Calculated properties

scalar-relativistic ωB97M-V gives an isolated pair of neutral Mo and La atoms (lowest electronic state found, head-on collision, by centre-of-mass energy) (remark: not checked against measurements) a classical turning point at 1000 eV of 0.711 angstrom and a classical turning point at 3000 eV of 0.513 angstrom. scalar-relativistic PBE0 gives a two-atom system of uncharged O and Lu in free space (lowest electronic state found, head-on collision, by centre-of-mass energy) (remark: not checked against measurements) a classical turning point at 1000 eV of 0.4711 angstrom and a classical turning point at 3000 eV of 0.3206 angstrom.